antiperovskite InCo₃N by r²SCAN => bulk modulus K 214 GPa
rhombohedral ZnMg₄Te₅ [#160] by Boltzmann equation in r2SCAN+rVV10 => r2SCAN BTE coherent share of κ_lat at 300 K 1.23 %, ratio of maximum to minimum directional lattice thermal conductivity at 300 K from the Boltzmann transport equation with the r2SCAN functional 1.19, smallest principal value of the lattice thermal conductivity tensor at 300 K from the Boltzmann transport equation with r²SCAN 7.61 W m⁻¹ K⁻¹, mean relative phonon linewidth at 300 K (BTE, r2SCAN) 0.97 %, average lattice thermal conductivity at 300 K (r2SCAN+rVV10) 8.6 W m⁻¹ K⁻¹
monoclinic BiCa₂F [#14] by Boltzmann equation in r2SCAN => r2SCAN BTE coherent share of κ_lat at 300 K 13.98 %, ratio of maximum to minimum directional lattice thermal conductivity at 300 K from the Boltzmann transport equation with the r2SCAN functional 1.28, smallest principal value of the lattice thermal conductivity tensor at 300 K from the Boltzmann transport equation with r²SCAN 1.15 W m⁻¹ K⁻¹, mean relative phonon linewidth at 300 K (BTE, r2SCAN) 4.13 %, κl,avg (300 K, phonon BTE, r2SCAN) 1.31 W m⁻¹ K⁻¹
orthorhombic ZnLa₆Si₂ [#71] by anisotropic Eliashberg theory in r2SCAN => anisotropic Eliashberg Tc (r2SCAN, with any spin-orbit correction) 0.9 K
rhombohedral GaCuF₆ [#148] by r2SCAN+U => net spin moment 0.00 Bohr magnetons per atom
orthorhombic GaDy₃O₆ [#36] by HSE06, of the electrons alone, at long wavelengths => n_max − n_min 0.035, refr. index 1.922
tetragonal Ga₅CuSe₈ [#111] by r²SCAN => net spin moment 0.00 Bohr magnetons per atom
monoclinic ZnCu₂SiTe₂S₂ [#5] by Boltzmann equation in r2SCAN => r2SCAN BTE coherent share of κ_lat at 300 K 1.35 %, lattice thermal conductivity anisotropy κ_max/κ_min at 300 K (r2SCAN) 1.06, κ_lat along the lowest-conductivity axis (T = 300 K, r²SCAN) 5.58 W m⁻¹ K⁻¹, mode-averaged phonon linewidth normalized by frequency at 300 K with the r2SCAN meta-GGA 2.4 %, κl,avg (300 K, phonon BTE, r2SCAN) 5.75 W m⁻¹ K⁻¹
orthorhombic Ga₂Pt₅Fe [#65] by r²SCAN => mass per unit volume 16.54 g/cm^3, signed distance to the hull of all other phases (positive above) 16 meV/atom, cohesive energy Ec 5.33 eV per atom, D(EF) 0.27 per eV per atom
monoclinic Al₃Co₇ [#12] by r²SCAN => RMS Fermi velocity vF,rms 5.06 10⁵ m/s, intraband plasma frequency for a-axis polarisation 5.22 eV, plasma frequency ωp along b 5.92 eV, plasma frequency ωp along c 5.12 eV
(103)-oriented tetragonal Al₃Pd₂Ti surface [#123] by r²SCAN => electron work function 4.75 eV
tetragonal CdMgSe₂ [#122] by r2SCAN+rVV10 => mass per unit volume 4.51 g/cm^3, signed distance to the hull of all other phases (positive above) 11 meV/atom, cohesive energy Ec 3.22 eV per atom
hexagonal YHS [#187] by r2SCAN, from the elastic constants => polycrystalline longitudinal sound velocity 6.63 km s⁻¹, shear-wave speed in the polycrystal 4.07 km s⁻¹, elastic Debye temperature 539 K
trigonal AlCaGe₂ [#164] by isotropic Eliashberg theory in r2SCAN => superconducting transition temperature from isotropic Eliashberg theory 0.0 K
BiS2 [C2/m] by HSE06+D3 => formation enthalpy -0.36 eV per atom
(130)-oriented orthorhombic MoNbB surface [#63] by r²SCAN => electron work function 4.01 eV
monoclinic MoTlF₄ [#15] by r2SCAN+U => G-modulus 16 GPa, elastic modulus (E) 41 GPa
monoclinic ScCu₂YTe₄ [#10] by HSE => computed band-gap energy 0.93 eV
tetragonal Al₃Y₄Li [#139] by r²SCAN => bulk modulus K 58 GPa
orthorhombic Al₂Ca₃Si₂ [#71] by r²SCAN => computed band-gap energy 0.00 eV
ZrNiSb [Pnma] by r²SCAN => G-modulus 59 GPa, elastic modulus (E) 156 GPa
triclinic InSe₃ [#1] by r2SCAN with independent particles and HSE06's gap, where absorption reaches 1 per μm (remark: by direct transitions alone, 0.27 eV above the indirect gap) => optical absorption edge taken at α = 1 μm⁻¹ 1.72 eV
Sc2Nb3Ge3 [Amm2], (100) surface by r²SCAN => specific surface energy 1.83 J/m^2
NbCuGe [P4/nmm], (111) surface by r²SCAN => specific surface energy 1.54 J/m^2